At the r2SCAN+rVV10 with the gap of HSE06, with independent particles level, CsNaIn2Te4 in P4/mcc shows a film k at 248 nm of 1.63 and a film n at 248 nm of 2.74. According to r2SCAN with the gap of HSE06, with independent particles, Ta<sub>4</sub>In<sub>2</sub>O<sub>11</sub> in R-3c has a film k at 248 nm of 0.89 and a film n at 248 nm of 2.88. According to r2SCAN with the gap of HSE06, with independent particles, CdMg<sub>3</sub>O<sub>4</sub> in Pmn2<sub>1</sub> has a film k at 248 nm of 0.29 and a film n at 248 nm of 1.96. At the r2SCAN with the gap of HSE06, with independent particles level, romarchite (tin(II) oxide) shows a film k at 248 nm of 1.68 and a film n at 248 nm of 2.58. At the r2SCAN, with independent particles level, MgNb2N3 in P63/mmc shows a film k at 248 nm of 1.44 and a film n at 248 nm of 2.89. According to r2SCAN+D4, with independent particles, W<sub>3</sub>B<sub>2</sub>C in Cmcm has a film k at 248 nm of 2.72 and a film n at 248 nm of 2.65. At the r2SCAN, with independent particles level, Ca3La3Bi2Te4 in P-3m1 shows a film k at 248 nm of 1.92 and a film n at 248 nm of 2.53. According to r2SCAN with the gap of HSE06, with independent particles, BiTlO<sub>2</sub> in P2/c has a film k at 248 nm of 1.55 and a film n at 248 nm of 2.61.